transition state for the gas-phase ligand-exchange reaction TaHCl4 + SiH4 → TaH2Cl3 + SiH3Cl, S = 0 pathway | ωB97X-D3(BJ) | breaking Ta–Cl bond length: 2.50 Å | Ta–Cl Mayer BO (bond being broken): 0.58 | breaking Si–H bond length: 1.73 Å | Si–H Mayer BO (bond being broken): 0.38 | incipient Ta–H bond distance: 1.82 Å | Mayer's bond order for the nascent tantalum-hydrogen bond: 0.53